First-principles data

Compound  System  Theory  Remark  Initial-state ΔBE(O 1s) vs. the O mean in the defect-free film [eV]  Initial-state contribution to the O 1s binding energy shift, referenced to the same atom with no defect present [eV]
a-InGaZnO4 at a low density of 5.24 g/cm³  O atom (bonded to 2 Ga and 1 Zn; 3.81 Å from the defect) at an O vacancy (charge +2; the missing O was bonded to 1 In, 1 Ga and 1 Zn; nearest metals In at 2.5 Å, Zn at 2.7 Å, Ga at 2.8 Å, Zn at 3.0 Å and In at 3.1 Å)  DFT (r2SCAN)  not checked against measurements; a learned potential made the glass; without the cell's charged background, about 0.2 eV higher per unit of positive charge; with the core hole its sign may differ  0.44  0.02
amorphous In-Ga-Zn-O (In:Ga:Zn = 4:1:1)  O atom (bonded to 4 In; 3.41 Å from the defect) at interstitial H (charge +1; as a hydroxyl; nearest metals In at 2.3 Å, In at 2.6 Å, Zn at 2.6 Å, In at 2.6 Å and In at 2.8 Å)  DFT (r2SCAN)  not checked against measurements; a learned potential made the glass; without the cell's charged background, about 0.2 eV higher per unit of positive charge; with the core hole its sign may differ  -0.16  0.30